{"compound": "Ag₂ZnBr₄", "space_group": "P-42m", "method": "GFN1-xTB (tight binding)", "average volume per atom [Å³/atom]": 32.1}